Computed values

| compound | symmetry | system | method | result |
|---|---|---|---|---|
| Bi2S2Te | C2/m | -0.75% uniaxial strain along [100] | r²SCAN+D3(BJ) | lowest optical phonon at the zone centre (negative if imaginary) 44.35 cm⁻¹ |
| MgRuIrGe | F-43m | - | PBEsol | lowest optical phonon at the zone centre (negative if imaginary) 153.3 cm⁻¹; electron-phonon coupling constant λ 0.145; electrons' mean free path at 300 K 25.84 nm |
| B$_2$Ga$_2$InP$_5$ | R3m, #160 | 1.5 GPa | PBEsol | lowest optical phonon at the zone centre (negative if imaginary) 43.41 cm⁻¹ |
| Sb$_4$Te$_3$ | R-3m, #166 | 1.5 GPa | rVV10 | lowest optical phonon at the zone centre (negative if imaginary) 37.14 cm⁻¹ |
| CsRbMg2Bi2 | P4mm | - | PBEsol | lowest optical phonon at the zone centre (negative if imaginary) 48.19 cm⁻¹ |
| SrAgF4 | I4/mcm | - | PBEsol | lowest optical phonon at the zone centre (negative if imaginary) 76.67 cm⁻¹ |
| CuLa$_2$Pt | Amm2, #38 | - | HSE06 | lowest optical phonon at the zone centre (negative if imaginary) 69.71 cm⁻¹ |
| BaBiFMg | P4/nmm, #129 | biaxial ε$_∥$ = +2%, (001) plane | PBEsol | lowest optical phonon at the zone centre (negative if imaginary) 55.84 cm⁻¹ |
| wurtz-stannite CdCu$_2$S$_4$Si | - | 7.5 GPa | PBEsol | lowest optical phonon at the zone centre (negative if imaginary) 37.33 cm⁻¹; mean electronic relative permittivity 7.842; long-wavelength refractive index (mean over directions) 2.800 |
| NbWAl | Fmm2 | - | MACE-MPA-0 (machine-learned potential) | lowest optical phonon at the zone centre (negative if imaginary) 70.53 cm⁻¹ |
| Ba2V3O9 | P21 | +2.25% uniaxial strain along [001] | r2SCAN | lowest optical phonon at the zone centre (negative if imaginary) 48.37 cm⁻¹ |
| BiFS | P6$_3$mc, #186 | - | r2SCAN | lowest optical phonon at the zone centre (negative if imaginary) 28.12 cm⁻¹; mean electronic relative permittivity 6.570; long-wavelength refractive index (mean over directions) 2.563; birefringence (extraordinary less ordinary index) -0.079 |
| CuLa$_2$Si | Fm-3m, #225 | - | BLYP | lowest optical phonon at the zone centre (negative if imaginary) 64.07 cm⁻¹ |
| GePbSi$_4$ | Cm, #8 | - | PET-OMat-S (machine-learned potential) | lowest optical phonon at the zone centre (negative if imaginary) 62.80 cm⁻¹; mean lattice thermal conductivity at 300 K 19.38 W/(m K); mean lattice thermal conductivity at 300 K with a single isotope of each element 20.04 W/(m K) |
| HgMgSe$_3$Zn | P3m1, #156 | biaxial ε$_∥$ = -2%, (11-20) plane | Hartree-Fock | lowest optical phonon at the zone centre (negative if imaginary) 36.41 cm⁻¹ |
| Ge$_4$Sn | Imma, #74 | biaxial ε$_∥$ = +1.2%, (100) plane | r2SCAN | lowest optical phonon at the zone centre (negative if imaginary) 51.27 cm⁻¹ |